Calculated properties

Within r2SCAN+rVV10 with HSE06 band edges, Fm-3m RbF(100) on I4mm BaSrTi2O6(110) [perovskite (100)] is found to have an E_v(RbF) - E_v(BaSrTi₂O₆) of -2.63 eV and an E_c(RbF) - E_c(BaSrTi₂O₆) of 1.80 eV.
a film of ZrO₂(101) (P4₂/nmc) on ZnGeN₂(100) (Pna2₁), fit 2 was studied in r2SCAN+rVV10 with HSE06 band edges, where its E_v(ZrO₂) - E_v(ZnGeN₂) equals -2.15 eV and its E_c(ZrO₂) - E_c(ZnGeN₂) equals 0.275 eV.